Calculated properties

ReSbOF9 (space group P21/c) was studied in r2SCAN+rVV10, where its nearest neighbours (Re–O) equals 1.64 Å, its nearest neighbours (Re–F) equals 1.83 Å and its nearest neighbours (Sb–F) equals 1.86 Å.